When B_In in InAs (indium arsenide) (charge-neutral) is calculated with HSE06, the on-site force constant of B (in any direction) is 8.6 eV/Å².

We ran HSE06 on B_i in beta-silicon nitride (net charge +1 e) (remark: its small supercell probably lowers the symmetry) and found that its on-site force constant of B (softest direction) is 9.2 eV/Å², its on-site force constant of B (intermediate direction) is 23.8 eV/Å² and its on-site force constant of B (stiffest direction) is 42.0 eV/Å².